Calculated properties

Q: What does PBE give for monoclinic GeZrO$_{4}$ [Pc]?
A: The avg. distance from Ge to its 7 NNs is 2.121 Å.